## Y₂Co₃Ge in P6₃/mmc, no. 194
r2SCAN results
CIELAB lightness: 79
CIELAB a*: 2
CIELAB yellow-blue coordinate b*: 3
C* (CIELAB color): 3

## Zr₂NiPt in Amm2, no. 38
r2SCAN results
CIELAB lightness: 77
CIELAB a*: 0.00
CIELAB yellow-blue coordinate b*: 1
C* (CIELAB color): 1

## CaCu2GaSi in Imm2
r2SCAN results
CIELAB lightness: 77
CIELAB a*: -3
CIELAB yellow-blue coordinate b*: 0.00
C* (CIELAB color): 3

## ordered LaMg₀.₅Zn₁.₅Cu₂ in P4̄m2, no. 115
r2SCAN results
CIELAB lightness: 82
CIELAB a*: 0.00
CIELAB yellow-blue coordinate b*: 3
C* (CIELAB color): 3

## CaIr in P63/mmc
r2SCAN results
CIELAB lightness: 70
CIELAB a*: -2
CIELAB yellow-blue coordinate b*: -4
C* (CIELAB color): 4

## LaAg3Al2 in P6/mmm
r2SCAN results
CIELAB lightness: 80
CIELAB a*: -2
CIELAB yellow-blue coordinate b*: 14
C* (CIELAB color): 14

## ZrPd₆Al in P4/mmm, no. 123
r2SCAN results
CIELAB lightness: 82
CIELAB a*: -1
CIELAB yellow-blue coordinate b*: -3
C* (CIELAB color): 3

## MgIn₂ in Immm, no. 71
r2SCAN results
CIELAB lightness: 95
CIELAB a*: 0.00
CIELAB yellow-blue coordinate b*: 0.00
C* (CIELAB color): 1

## YPd₄CuIn₂ in R3̄m, no. 166
r2SCAN results
CIELAB lightness: 76
CIELAB a*: 5
CIELAB yellow-blue coordinate b*: 10
C* (CIELAB color): 12

## YPdAl₃ in Pnma, no. 62
r2SCAN results
CIELAB lightness: 77
CIELAB a*: 2
CIELAB yellow-blue coordinate b*: 3
C* (CIELAB color): 4

## TiNbIn in C2/m
r2SCAN results
CIELAB lightness: 78
CIELAB a*: -2
CIELAB yellow-blue coordinate b*: 1
C* (CIELAB color): 2

## La4MgAg3 in Pmmm
r2SCAN results
CIELAB lightness: 79
CIELAB a*: -5
CIELAB yellow-blue coordinate b*: 7
C* (CIELAB color): 9